Calculations on the band of the antisymmetric N-C stretch of CH3 bonded to N (mixed with the rock of CH3 bonded to N; the lower in wavenumber of 2 such; one mode per cell) at the reacting site after the step O-H* + HfCp(NMe2)3 → O-Hf(C5H5)(NMe2)2* + HNMe2 on (101) surface of α-cristobalite SiO₂ with 4.9 Q³ silanols/nm² (1.6 nm² cell) with GGA-PBEsol (remark: not checked against measurements; the product may have lower forms; rough, from few k-points) yield an infrared intensity (per cell, summed over both in-plane directions) of 21 km/mol.